First-principles data

BaRuIn$_{3}$ (R-3m), Pt on the Ru site (PtRu), 1 in 7 by GGA-PBEsol => substitution energy E$_{sub}$ -0.80 eV
ZrPd$_{2}$Sb (P6$_{3}$/mmc), Ga on the Sb site (GaSb), 1 in 8 by r²SCAN => substitution energy E$_{sub}$ -0.33 eV